Simulation summary

According to DFT (PBEsol), Mg5Y in Cmmm, no. 65 has a DOS within ~0.4 eV of E_F of 0.625 states/eV per atom.

According to SOGGA, Ta2Cr3Co in R-3m, no. 166 has a DOS within ~0.4 eV of E_F of 1.283 states/eV per atom, a spin polarization near E_F of -0.47 % and a maximum local spin moment of 0.428 μB.

At the DFT (PBEsol) level, Co2NiCuIn4 in Pmm2, no. 25 shows a DOS within ~0.4 eV of E_F of 0.608 states/eV per atom, a spin polarization near E_F of -11.30 % and a maximum local spin moment of 0.470 μB.

According to DFT (r2SCAN), ZrTiTa2Co2 in Cmme, no. 67 (2 + 2 superlattice) has a DOS within ~0.4 eV of E_F of 1.049 states/eV per atom.